CdGeN$_2$ (cadmium germanium nitride) in I$\bar{4}$2d, tetragonal (light: 520, lifetime: 1, gap: HSE06, bands: semilocal, hole mobility: 8) was studied in a device simulation on DFT inputs (remark: with an input set by hand), where its hole mobility in the cell equals 8.0 cm2/V·s.
Within r2SCAN+rVV10, Mn2GeTaSe6 in P-1 is found to have an E$_f$ of -0.7 eV/atom.
Within the Wannier-Mott model (on r2SCAN's masses and permittivity), Na5Cd2InZr2O10 in C2 (remark: by the Wannier-Mott model) is found to have a calculated exciton binding energy included in the optical gap of 0.37 eV.
Cs$_2$AgI (cesium silver iodide) in Fm$\bar{3}$m, cubic was studied in r²SCAN, where its net magnetization equals 0.0 Bohr magnetons per atom.
NiSi$_3$ (nickel silicide) in Pm$\bar{3}$m, cubic was studied in r²SCAN, where its net magnetization equals 0.0 Bohr magnetons per atom.
Fe$_3$AlO$_6$ (iron aluminum oxide) in Ia$\bar{3}$, cubic was studied in r2SCAN+U, by a search for non-collinear orders, where its net magnetic moment (non-collinear calculation) equals 0.00 μB per formula unit.
WFeSi (tungsten iron silicide) in F$\bar{4}$3m, cubic was studied in GGA-PBEsol, where its theoretical density equals 10.71 g cm⁻³, its decomposition energy ΔE$_d$ (compound minus competing phases) equals 71 meV/atom and its D(E$_F$) equals 0.02 per eV per atom.
Within r²SCAN, the (01$\bar{1}$2) surface of Y$_2$Fe$_3$Ru intermetallic in R$\bar{3}$m, rhombohedral is found to have a surface energy γ of 1.7 J/m^2.
Within r²SCAN, La2Si2O7 in C2/m is found to have an E$_f$ of -3.3 eV/atom.
MnNb$_8$O$_7$ (manganese niobium oxide) in P4/mmm, tetragonal (double counting: following, bands: pbesol, kelvin: 600) was studied in PBEsol+DMFT at 600 K, where its proportion of states on the magnetic ions at the poorer edge of the DMFT band gap, defined as 0 if the gap is absent or set by a broad band equals 0.00 %.
MnAl3Ge in Cmcm was studied in r²SCAN, where its largest local moment equals 3.16 μ_B, its spontaneous magnetization equals 0.00 T, its magnitude of the spin polarization at the Fermi level equals 0.00 % and its energy change from FM to the most stable non-FM ordering equals -51 meV per magnetic atom.
Within r2SCAN+rVV10, the (112) surface of TiMoCo$_2$Ge$_2$ (titanium molybdenum cobalt germanide) in P$\bar{4}$m2, tetragonal (spin polarisation off) is found to have an IP of 4.5 eV.
FePd$_2$Al$_3$ intermetallic in P$\bar{3}$m1, trigonal (double counting: fixed, bands: r2scan, kelvin: 600) was studied in r2SCAN+DMFT at 600 K with a fixed double counting, where its proportion of states on the magnetic ions at the poorer edge of the DMFT band gap, defined as 0 if the gap is absent or set by a broad band equals 0.00 %.
Co2Zr2TaN5 in P-3m1 was studied in r²SCAN, where its E$_f$ equals -1.0 eV/atom.
Within r²SCAN, ScPdB in Fmmm is found to have a mean atomic volume of 13 Å³/atom.
Within r2SCAN+rVV10, AuAl$_3$S$_5$ (gold aluminum sulfide) in P2$_1$/m, monoclinic (spin polarisation off) is found to have an E$_f$ of -1.1 eV/atom.
Na2BeO2 in Ibam was studied in r²SCAN, where its E$_f$ equals -2.1 eV/atom.
MgMnGe (magnesium manganese germanide) in P4/nmm, tetragonal was studied in r²SCAN, where its theoretical density equals 4.80 g cm⁻³, its decomposition energy ΔE$_d$ (compound minus competing phases) equals -37 meV/atom, its crystal binding energy relative to isolated atoms equals 3.24 eV/atom and its D(E$_F$) equals 0.29 per eV per atom.
NaSrVO4 in Cmcm was studied in r²SCAN, where its theoretical density equals 3.50 g cm⁻³, its decomposition energy ΔE$_d$ (compound minus competing phases) equals 28 meV/atom and its crystal binding energy relative to isolated atoms equals 5.51 eV/atom.
The (100) surface of Ba$_4$Sb$_2$Se in I$\bar{4}$2d, tetragonal was studied in r2SCAN+rVV10, where its surface energy γ equals 0.6 J/m^2.
Mg3Cd2O5 in P63/mmc was studied in r²SCAN, where its calculated direct gap E$_g$^dir equals 1.81 eV.
Lu$_6$Co$_{19}$Ru$_4$ intermetallic in F$\bar{4}$3m, cubic was studied in r²SCAN, where its theoretical density equals 10.46 g cm⁻³, its decomposition energy ΔE$_d$ (compound minus competing phases) equals 26 meV/atom, its crystal binding energy relative to isolated atoms equals 5.02 eV/atom and its D(E$_F$) equals 0.75 per eV per atom.
Within r²SCAN, WO$_2$ (tungsten dioxide) in Pbcn, orthorhombic is found to have a calculated band gap E$_g$ of 0.0 eV.
H4Si5C2O8 in I-4 was studied in HSE06, where its calculated band gap E$_g$ equals 7.1 eV.